[transition-state theory on ωB97M-V//r2SCAN+rVV10] methylated amorphous SiO2 (a model of SiOCH), with 2.8 Si-CH3 and 1.4 OH per nm², carrying the product of O-H* + Ru(PhEt)(Et-chd) → O-Ru(PhEt)(Et-chd·H)*, reaction Ru(PhEt)(Et-chd·H)* + H2 → Ru(Et-chd·H)(H2)* + PhEt (with further changes of bonds), 1.45 nm² surface unit cell, gas-phase pressure of 10 Pa (remark: not checked against measurements; a structure isn't fully relaxed; one patch of a glass that a learned potential made; other bonds change too; the slab may have a lower form; with estimated vibrations): Arrhenius activation energy of desorption of the gaseous product (250 °C) = 0.48 eV, log10 of the rate constant of desorption of the gaseous product in s⁻¹ (250 °C) = 12.2
[transition-state theory on optB88-vdW//r2SCAN+rVV10] amorphous Si3N4 film surface with NH2 and NH site densities of 4.3 and 4.3 nm⁻², respectively, reaction Ru(chd)(CO)3 → Ru(chd)(CO)2* + CO (Ru(chd)(CO)3 = tricarbonyl(1,3-cyclohexadiene)ruthenium) at a full inhibitor layer of butanal (bound by butanal → C4H8O*; 0.9 per nm²), 1.16 nm² surface unit cell, gas-phase pressure of 10 Pa (remark: not checked against measurements; its edge-sharing tetrahedra may be unusually reactive; one patch of a glass that a learned potential made; the slab has a lower form; with estimated vibrations): Arrhenius activation energy of desorption of the gaseous product (250 °C) = 0.18 eV, log10 of the rate constant of desorption of the gaseous product in s⁻¹ (250 °C) = 12.3